{"compound": "low-density amorphous InGaZnO4 (5.24 g/cm³)", "system": "Zn atom (neighbours O at 1.94, 1.95, 2.08 and 2.08 Å; nearest metal Zn at 3.09 Å; 2.57 Å from the defect) at interstitial H (charge +1; as a hydroxyl; nearest metals Zn at 2.5 Å, Zn at 2.6 Å, Ga at 3.3 Å, Zn at 3.4 Å and In at 3.4 Å)", "method": "r2SCAN ΔSCF", "remark": "not checked against measurements; a learned potential made the glass; includes a lasting rearrangement of the glass; without the cell's charged background, about 0.2 eV higher per unit of positive charge", "Zn 2p BE shift vs. mean Zn BE of the defect-free film [eV]": 0.16}